Compound & Space group & Theory & Computed minimum direct band gap [eV] & Computed E$_g$ (with SOC) [eV] & Volumetric mass density [g/cc] & Formation energy with respect to competing phases [meV/atom] \\
\hline
tetragonal TiSn$_2$O$_6$ & P4$_2$/mnm, tetragonal & HSE06 & 3.58 & 3.58 & 6.15 & 39 \\